Simulation summary

| formula | space group | theory | density of states at the Fermi energy including spin-orbit interaction [per eV per atom] |
|---|---|---|---|
| Hf$_{2}$Al$_{6}$Ge | C2/m, no. 12 | r²SCAN | 0.43 |